Computed values

strontium titanium ruthenium oxide (Sr2TiRuO6) (space group P4/mmm, no. 123), -2.4% equibiaxial strain in (100)
functional: PBEsol
magnetic moment per atom: 0.00 μB/atom

magnesium aluminum antimonide (Mg14AlSb) (space group P-6m2, no. 187)
functional: r2SCAN
mean density of states in a window of roughly ±0.4 eV centred on E_F: 0.370 states/eV per atom

Zr2SeTe3 (space group P3m1, no. 156)
functional: rev-vdW-DF2
unit-cell parameter a: 3.853 Å
lattice parameter c: 13.57 Å
mass per unit volume: 6.129 g/cm3
average nearest-neighbor distance ⟨d_NN⟩: 2.850 Å
d_min(Zr–first shell): 2.711 Å
longest Zr–X distance (X = first-shell neighbor): 2.952 Å

GeSi2 (space group C2/m, no. 12), [100] axis strained uniaxially by +3.6%
functional: LDA
volume: 20.7 Å3/atom

HgGe4S5 (space group I4/mmm, no. 139)
functional: AM05
remark: doubtful: it includes the strain energy of another functional's geometry
E_f: -0.16 eV/atom

hcp magnesium (space group P63/mmc, no. 194)
functional: RPBE+D3
mean density of states in a window of roughly ±0.2 eV centred on E_F: 0.435 states/eV per atom

AlGa3B2N6 (space group Cm, no. 8), under an applied pressure of 4 GPa
functional: PBEsol
electron effective mass: 0.41 m_e

TaNb2WB4 (space group R3m)
functional: PBE
mean density of states in a window of roughly ±0.2 eV centred on E_F: 0.268 states/eV per atom

MgCoO2 (space group R-3m)
functional: PBE
magnetic moment per atom: 0.75 μB/atom

Se3Cl2 (space group P21/c, no. 14)
functional: r²SCAN+D3(BJ)
volume: 26.2 Å3/atom

barium lanthanum iron oxide (BaLaFe2O6) (space group Fm-3m, no. 225)
functional: LDA
theoretical band gap: 0.00 eV

SiCO4 (space group P21, no. 4), -2.4% equibiaxial strain in (001)
functional: HSE06@PBE
theoretical minimum direct band gap: 8.547 eV